Simulation summary

Within PET-OMAD-S (machine-learned potential), CsRbSnI6 (space group F-43m) (remark: doubtful: the cell and its end members may not have kept one structure) is found to have an enthalpy of mixing ΔH<sub>mix</sub> from the Fm-3m end members Cs<sub>2</sub>SnI<sub>6</sub> and Rb<sub>2</sub>SnI<sub>6</sub> of 0.290 meV per atom.